Simulation summary

At the DFT (LDA) level, Th₄CdCu [I422] (remark: doubtful: it includes the strain energy of another functional's geometry) shows a ΔH_mix relative to Th₂Cu (I4/mcm) and Th₂Cd (I4/mcm) of 34.50 meV/atom.